Si–Si bond cleavage in the silicon cluster model SiF₃-SiH₃ by HF₂⁻ in the presence of NH₄⁺ in aqueous solution, 1 M pre-complexed etchant, +3 explicit H2O, associative route / ωB97M-V/SMD//B3LYP-D4 (remark: this method missed its lab check; the change with temperature is unreliable) / Gibbs energy barrier at 80 °C (largest rise from the reactants or any minimum reached first) 59.5 kJ/mol / log10 of the Eyring rate per bond in s⁻¹ (80 °C, 1 mol/L of preassociated etchant) 4.1